At the r²SCAN level, an In atom (neighbours O at 2.16, 2.19, 2.21, 2.21, 2.25 and 2.31 Å; nearest metal Zn at 3.04 Å; 4.95 Å from the defect) at an O vacancy holding one H (charge 0; as H on metal; the missing O was bonded to 1 In and 3 Zn; nearest metals Zn at 1.7 Å, In at 1.9 Å, Zn at 2.1 Å, Zn at 2.6 Å and Zn at 3.5 Å) in non-crystalline In–Ga–Zn oxide with [In]:[Ga]:[Zn] = 1:1:2 (remark: a learned potential made the glass; it may ionize in a larger cell; this form is never the stable one in HSE06) shows a s-like net spin within the atom's PAW radius of 0.006 electrons, an atomic p spin population (PAW sphere) of 0.002 electrons and a d component of the site-projected spin magnetisation (PAW sphere) of 0.001 electrons.
According to HSE06 on r2SCAN geometries, a Ga atom (neighbours O at 1.80, 1.82, 1.86 and 1.88 Å; nearest metal Ga at 2.75 Å; 4.09 Å from the defect) at interstitial H (charge 0; as H on metal; nearest metals Zn at 1.6 Å, Ga at 3.5 Å, Ga at 4.1 Å, Ga at 4.2 Å and In at 4.4 Å) in low-density amorphous structure of InGaZnO4 at 4.75 grams per cubic centimetre (remark: a learned potential made the glass; this form is never the stable one in HSE06) has a s-like net spin within the atom's PAW radius of 0.000 electrons, an atomic p spin population (PAW sphere) of 0.003 electrons and a d component of the site-projected spin magnetisation (PAW sphere) of 0.003 electrons.
According to r²SCAN, a Ga atom (neighbours O at 1.83, 1.85, 1.87 and 1.94 Å; nearest metal Zn at 2.78 Å; 4.77 Å from the defect) at an O vacancy (charge +1; the missing O was bonded to 1 Ga and 2 Zn; nearest metals Zn at 1.6 Å, Ga at 2.0 Å, Zn at 2.2 Å, Ga at 3.2 Å and In at 3.6 Å) in non-crystalline In–Ga–Zn oxide with [In]:[Ga]:[Zn] = 1:4:1 (remark: a learned potential made the glass; this form is never the stable one in HSE06) has a s-like net spin within the atom's PAW radius of 0.002 electrons, an atomic p spin population (PAW sphere) of 0.003 electrons and a d component of the site-projected spin magnetisation (PAW sphere) of 0.001 electrons.
According to LAK on r2SCAN geometries, a Zn atom (neighbours O at 1.92, 1.95 and 2.03 Å; nearest metal Zn at 2.98 Å; 1.91 Å from the defect) at an O vacancy (charge +1; the missing O was bonded to 2 Ga and 1 Zn; nearest metals Zn at 1.9 Å, Ga at 1.9 Å, Ga at 2.5 Å, Ga at 3.1 Å and Ga at 3.2 Å) in amorphous Ga-Zn mixed oxide with a molar Ga-to-Zn ratio of 2:1 (remark: a learned potential made the glass; this form is never the stable one in HSE06) has a s-like net spin within the atom's PAW radius of 0.027 electrons, an atomic p spin population (PAW sphere) of 0.030 electrons and a d component of the site-projected spin magnetisation (PAW sphere) of 0.010 electrons.
According to r²SCAN, a Ga atom (neighbours O at 1.77, 1.79 and 1.82 Å; nearest metal Ga at 3.04 Å; 2.17 Å from the defect) at an O vacancy (charge +1; the missing O was bonded to 2 Ga and 1 Zn; nearest metals Ga at 1.9 Å, Zn at 2.0 Å, Ga at 2.2 Å, Ga at 3.7 Å and Zn at 3.9 Å) in non-crystalline In–Ga–Zn oxide with [In]:[Ga]:[Zn] = 1:3:2 (remark: a learned potential made the glass; this form is never the stable one in HSE06) has a s-like net spin within the atom's PAW radius of 0.006 electrons, an atomic p spin population (PAW sphere) of 0.014 electrons and a d component of the site-projected spin magnetisation (PAW sphere) of 0.008 electrons.
At the HSE06 on r2SCAN geometries level, an O atom (neighbours Ga at 1.86 Å (which has 4 O), Zn at 2.03 Å (4 O), Zn at 2.06 Å (4 O), Zn at 2.12 Å (4 O); 2.32 Å from the defect) at interstitial H (charge 0; as H on metal; nearest metals Zn at 1.8 Å, Zn at 1.8 Å, Zn at 2.1 Å, Zn at 2.4 Å and Ga at 3.0 Å) in non-crystalline In–Ga–Zn oxide with [In]:[Ga]:[Zn] = 1:3:6 (remark: a learned potential made the glass; the structure isn't a minimum in HSE06; this form is never the stable one in HSE06) shows a s-like net spin within the atom's PAW radius of 0.005 electrons and an atomic p spin population (PAW sphere) of 0.097 electrons.
At the LAK on r2SCAN geometries level, an In atom (neighbours O at 2.07, 2.10 and 2.14 Å; nearest metal Ga at 2.98 Å; 2.22 Å from the defect) with the most spin in its sphere at an O vacancy holding one H (charge 0; as H on metal; the missing O was bonded to 2 In and 2 Ga; nearest metals Ga at 1.9 Å, Ga at 2.1 Å, In at 2.2 Å, In at 2.6 Å and Ga at 3.4 Å) in amorphous In-Ga oxide (In:Ga = 2:1) (remark: a learned potential made the glass; it may ionize in a larger cell; this form is never the stable one in HSE06) shows a s-like net spin within the atom's PAW radius of 0.152 electrons, an atomic p spin population (PAW sphere) of 0.087 electrons and a d component of the site-projected spin magnetisation (PAW sphere) of 0.004 electrons.
At the LAK on r2SCAN geometries level, a Zn atom (neighbours O at 1.88, 1.96 and 2.08 Å; nearest metal Ga at 2.58 Å; 2.09 Å from the defect) at an O vacancy (charge +1; the missing O was bonded to 2 Ga and 1 Zn; nearest metals Ga at 1.5 Å, Ga at 2.0 Å, Zn at 2.1 Å, Ga at 3.3 Å and Ga at 3.4 Å) in amorphous Ga-Zn oxide (Ga:Zn = 1:1) (remark: a learned potential made the glass; this form is never the stable one in HSE06) shows a s-like net spin within the atom's PAW radius of 0.049 electrons, an atomic p spin population (PAW sphere) of 0.062 electrons and a d component of the site-projected spin magnetisation (PAW sphere) of 0.018 electrons.
At the LAK on r2SCAN geometries level, an In atom (neighbours O at 2.05, 2.16, 2.16, 2.18 and 2.39 Å; nearest metal Zn at 3.05 Å; 2.12 Å from the defect) at an O vacancy (charge +1; the missing O was bonded to 2 In and 1 Ga; nearest metals In at 1.7 Å, In at 2.1 Å, Ga at 2.1 Å, Ga at 3.2 Å and Zn at 3.4 Å) in non-crystalline In–Ga–Zn oxide with [In]:[Ga]:[Zn] = 2:1:2 (remark: a learned potential made the glass; it may ionize in a larger cell; this form is never the stable one in HSE06) shows a s-like net spin within the atom's PAW radius of 0.027 electrons, an atomic p spin population (PAW sphere) of 0.031 electrons and a d component of the site-projected spin magnetisation (PAW sphere) of 0.012 electrons.
At the LAK on r2SCAN geometries level, a Zn atom (neighbours O at 1.93, 1.97, 2.03 and 2.08 Å; nearest metal Zn at 2.86 Å; 4.25 Å from the defect) at an O vacancy (charge +1; the missing O was bonded to 2 Ga and 1 Zn; nearest metals Ga at 1.6 Å, Ga at 1.9 Å, Zn at 2.2 Å, Zn at 3.0 Å and Zn at 3.4 Å) in amorphous Ga-Zn oxide (Ga:Zn = 1:5) (remark: a learned potential made the glass; the structure isn't a minimum in HSE06; this form is never the stable one in HSE06) shows a s-like net spin within the atom's PAW radius of 0.001 electrons, an atomic p spin population (PAW sphere) of 0.002 electrons and a d component of the site-projected spin magnetisation (PAW sphere) of 0.001 electrons.
At the LAK on r2SCAN geometries level, an O atom (neighbours In at 2.10 Å (which has 4 O), In at 2.12 Å (4 O), In at 2.27 Å (6 O), In at 2.36 Å (6 O); 2.73 Å from the defect) at an O vacancy (charge +1; the missing O was bonded to 4 In; nearest metals In at 1.8 Å, In at 2.1 Å, In at 2.2 Å, In at 2.6 Å and In at 3.6 Å) in amorphous In-Ga-Zn oxide (In:Ga:Zn = 4:1:1) (remark: a learned potential made the glass; this form is never the stable one in HSE06) shows a s-like net spin within the atom's PAW radius of 0.007 electrons and an atomic p spin population (PAW sphere) of 0.066 electrons.
At the HSE06 on r2SCAN geometries level, an O atom (neighbours Zn at 2.06 Å (which has 4 O), In at 2.11 Å (5 O), In at 2.12 Å (5 O), In at 2.40 Å (6 O); 3.09 Å from the defect) at an O vacancy (charge +1; the missing O was bonded to 3 In and 1 Zn; nearest metals In at 2.1 Å, Zn at 2.2 Å, In at 2.3 Å, In at 2.5 Å and Ga at 3.3 Å) in non-crystalline In–Ga–Zn oxide with [In]:[Ga]:[Zn] = 2:1:1 (remark: a learned potential made the glass; it may ionize in a larger cell; this form is never the stable one in HSE06) shows a s-like net spin within the atom's PAW radius of 0.007 electrons and an atomic p spin population (PAW sphere) of 0.036 electrons.
According to LAK on r2SCAN geometries, an In atom (neighbours O at 2.04, 2.11, 2.18, 2.28 and 2.39 Å; H at 1.95 Å; nearest metal Ga at 2.95 Å; 1.95 Å from the defect) at interstitial H (charge 0; as H on metal; nearest metals In at 1.9 Å, Ga at 2.3 Å, In at 2.5 Å, Ga at 2.9 Å and In at 3.1 Å) in amorphous In-Ga oxide (In:Ga = 1:1) (remark: a learned potential made the glass; the structure isn't a minimum in HSE06; this form is never the stable one in HSE06) has a s-like net spin within the atom's PAW radius of -0.013 electrons, an atomic p spin population (PAW sphere) of 0.016 electrons and a d component of the site-projected spin magnetisation (PAW sphere) of 0.026 electrons.
At the LAK on r2SCAN geometries level, a Ga atom (neighbours O at 1.78, 1.81 and 1.84 Å; nearest metal Ga at 2.82 Å; 1.47 Å from the defect) at an O vacancy (charge +1; the missing O was bonded to 1 In and 2 Ga; nearest metals Ga at 1.5 Å, Ga at 2.0 Å, In at 2.5 Å, Ga at 3.3 Å and Ga at 3.6 Å) in amorphous In-Ga mixed oxide with a molar In-to-Ga ratio of 1:5 (remark: a learned potential made the glass; this form is never the stable one in HSE06) shows a s-like net spin within the atom's PAW radius of 0.029 electrons, an atomic p spin population (PAW sphere) of 0.064 electrons and a d component of the site-projected spin magnetisation (PAW sphere) of 0.017 electrons.
At the r²SCAN level, a Zn atom (neighbours O at 1.94, 1.96, 2.01 and 2.03 Å; H at 1.80 Å; nearest metal Zn at 2.85 Å; 1.8 Å from the defect) at interstitial H (charge 0; as H on metal; nearest metals Zn at 1.8 Å, Zn at 1.8 Å, In at 2.1 Å, Zn at 2.9 Å and In at 3.5 Å) in amorphous In-Ga-Zn oxide (In:Ga:Zn = 5:1:6) (remark: a learned potential made the glass; the structure isn't a minimum in HSE06; this form is never the stable one in HSE06) shows a s-like net spin within the atom's PAW radius of -0.009 electrons, an atomic p spin population (PAW sphere) of -0.006 electrons and a d component of the site-projected spin magnetisation (PAW sphere) of 0.064 electrons.
At the r²SCAN level, an In atom (neighbours O at 2.04, 2.11, 2.15, 2.17, 2.24 and 2.25 Å; nearest metal Zn at 2.91 Å; 3.69 Å from the defect) at interstitial H (charge 0; as H on metal; nearest metals Zn at 1.7 Å, In at 1.9 Å, In at 3.4 Å, In at 3.5 Å and Zn at 3.6 Å) in amorphous In-Ga-Zn oxide (In:Ga:Zn = 3:1:1) (remark: a learned potential made the glass; the structure isn't a minimum in HSE06; this form is never the stable one in HSE06) shows a s-like net spin within the atom's PAW radius of -0.002 electrons, an atomic p spin population (PAW sphere) of -0.003 electrons and a d component of the site-projected spin magnetisation (PAW sphere) of 0.001 electrons.
At the LAK on r2SCAN geometries level, an In atom (neighbours O at 2.07, 2.13, 2.16, 2.29, 2.34, 2.35 and 2.63 Å; nearest metal In at 3.20 Å; 5.88 Å from the defect) at an O vacancy (charge +1; the missing O was bonded to 2 In, 1 Ga and 1 Zn; nearest metals Zn at 1.6 Å, In at 1.9 Å, In at 2.4 Å, Ga at 2.6 Å and Ga at 3.7 Å) in non-crystalline In–Ga–Zn oxide with [In]:[Ga]:[Zn] = 2:3:1 (remark: a learned potential made the glass; it may ionize in a larger cell; this form is never the stable one in HSE06) shows a s-like net spin within the atom's PAW radius of 0.002 electrons, an atomic p spin population (PAW sphere) of 0.001 electrons and a d component of the site-projected spin magnetisation (PAW sphere) of 0.000 electrons.
According to HSE06 on r2SCAN geometries, an O atom (neighbours Ga at 1.97 Å (which has 4 O), Ga at 2.02 Å (5 O), In at 2.17 Å (6 O), Ga at 2.24 Å (4 O); 2.66 Å from the defect) at an O vacancy (charge +1; the missing O was bonded to 3 Ga; nearest metals Ga at 1.6 Å, Ga at 1.9 Å, Ga at 2.2 Å, In at 3.2 Å and Ga at 3.7 Å) in amorphous In-Ga mixed oxide with a molar In-to-Ga ratio of 1:2 (remark: a learned potential made the glass; this form is never the stable one in HSE06) has a s-like net spin within the atom's PAW radius of 0.013 electrons and an atomic p spin population (PAW sphere) of 0.100 electrons.
At the LAK on r2SCAN geometries level, a Zn atom (neighbours O at 1.88, 1.92 and 1.92 Å; nearest metal Zn at 3.05 Å; 2.42 Å from the defect) at an O vacancy (charge +1; the missing O was bonded to 1 In and 3 Zn; nearest metals In at 2.2 Å, Zn at 2.4 Å, Zn at 2.5 Å, Zn at 2.6 Å and Zn at 3.3 Å) in amorphous In-Zn mixed oxide with a molar In-to-Zn ratio of 1:2 (remark: a learned potential made the glass; the structure isn't a minimum in HSE06; it may ionize in a larger cell; this form is never the stable one in HSE06) shows a s-like net spin within the atom's PAW radius of 0.001 electrons, an atomic p spin population (PAW sphere) of 0.007 electrons and a d component of the site-projected spin magnetisation (PAW sphere) of 0.011 electrons.
At the r²SCAN level, a Ga atom (neighbours O at 1.88, 1.91, 1.96 and 2.04 Å; H at 1.71 Å; nearest metal Ga at 2.89 Å; 1.71 Å from the defect) at an O vacancy holding one H (charge 0; as H on metal; the missing O was bonded to 3 Ga; nearest metals Ga at 1.7 Å, Ga at 1.9 Å, Ga at 2.1 Å, Ga at 3.4 Å and Ga at 3.5 Å) in amorphous Ga-Zn mixed oxide with a molar Ga-to-Zn ratio of 5:1 (remark: a learned potential made the glass; it may ionize in a larger cell; this form is never the stable one in HSE06) shows a s-like net spin within the atom's PAW radius of 0.038 electrons, an atomic p spin population (PAW sphere) of 0.047 electrons and a d component of the site-projected spin magnetisation (PAW sphere) of 0.011 electrons.
According to HSE06 on r2SCAN geometries, a Ga atom (neighbours O at 1.82, 1.89 and 1.92 Å; nearest metal Ga at 3.10 Å; 1.92 Å from the defect) with the most spin in its sphere at an O vacancy (charge +1; the missing O was bonded to 3 Ga; nearest metals Ga at 1.9 Å, Ga at 2.0 Å, Ga at 2.2 Å, Ga at 3.1 Å and Ga at 3.3 Å) in amorphous Ga2O3 (a-Ga2O3) (remark: a learned potential made the glass; this form is never the stable one in HSE06) has a s-like net spin within the atom's PAW radius of 0.141 electrons, an atomic p spin population (PAW sphere) of 0.114 electrons and a d component of the site-projected spin magnetisation (PAW sphere) of 0.008 electrons.
According to LAK on r2SCAN geometries, a Ga atom (neighbours O at 1.82, 1.82, 1.85 and 1.86 Å; nearest metal In at 2.81 Å; 2.46 Å from the defect) at interstitial H (charge 0; as unbonded H; nearest metals Zn at 2.3 Å, Ga at 2.5 Å, Zn at 2.7 Å, Ga at 2.7 Å and In at 2.7 Å) in non-crystalline In–Ga–Zn oxide with [In]:[Ga]:[Zn] = 1:2:1 (remark: a learned potential made the glass; this form is never the stable one in HSE06) has a s-like net spin within the atom's PAW radius of -0.003 electrons, an atomic p spin population (PAW sphere) of -0.005 electrons and a d component of the site-projected spin magnetisation (PAW sphere) of 0.000 electrons.
At the r²SCAN level, a Ga atom (neighbours O at 1.84, 1.85 and 1.85 Å; nearest metal Zn at 3.01 Å; 1.9 Å from the defect) with the most spin in its sphere at an O vacancy (charge +1; the missing O was bonded to 1 In, 1 Ga and 2 Zn; nearest metals Ga at 1.9 Å, Zn at 2.2 Å, Zn at 2.2 Å, In at 2.9 Å and Ga at 3.2 Å) in non-crystalline In–Ga–Zn oxide with [In]:[Ga]:[Zn] = 4:2:3 (remark: a learned potential made the glass; this form is never the stable one in HSE06) shows a s-like net spin within the atom's PAW radius of 0.067 electrons, an atomic p spin population (PAW sphere) of 0.091 electrons and a d component of the site-projected spin magnetisation (PAW sphere) of 0.008 electrons.
At the r²SCAN level, an O atom (neighbours In at 2.14 Å (which has 6 O), Zn at 2.15 Å (5 O), In at 2.17 Å (6 O), In at 2.18 Å (4 O); 2.97 Å from the defect) at an O vacancy holding one H (charge 0; as H on metal; the missing O was bonded to 4 In; nearest metals In at 1.9 Å, In at 2.3 Å, Zn at 2.6 Å, In at 2.8 Å and In at 2.9 Å) in amorphous In-Ga-Zn oxide (In:Ga:Zn = 10:1:1) (remark: a learned potential made the glass; it may ionize in a larger cell; this form is never the stable one in HSE06) shows a s-like net spin within the atom's PAW radius of 0.005 electrons and an atomic p spin population (PAW sphere) of 0.058 electrons.